Calculated properties

[rev-vdW-DF2//r2SCAN+rVV10] a-SiO2 slab with a surface OH concentration of 4.1 per nm², reaction O-H* + O-GaCl2* → (O)2GaCl* + HCl (later ligand exchange; following O-H* + GaCl3 → O-GaCl2* + HCl; the grafted Ga is bonded to one O and one OH of the surface), computational cell spanning 1.45 nm^2 (remark: r2SCAN+rVV10 missed its lab check on barriers; one patch of a glass that a learned potential made; other bonds change too): reverse barrier from the adsorbed products = 0.32 eV, effective activation barrier E_eff (maximum height of any state above any preceding state, desorption included) = 1.73 eV